DFT results

When a Ga atom (neighbours O at 1.80, 1.83, 1.86 and 1.87 Å; nearest metal Zn at 2.92 Å; 2.41 Å from the defect) at interstitial H (charge +1; as a hydroxyl; nearest metals Ga at 2.4 Å, In at 2.7 Å, Ga at 2.8 Å, Zn at 2.9 Å and Ga at 2.9 Å) in amorphous InGaZnO4 of low density (5.53 g/cm³) is calculated with LAK ΔSCF on r²SCAN geometries (remark: not checked against measurements; a learned potential made the glass; without the cell's charged background, about 0.2 eV higher per unit of positive charge), the core-level Ga 2p binding-energy shift (relative to its element's mean in the defect-free film) is 0.33 eV.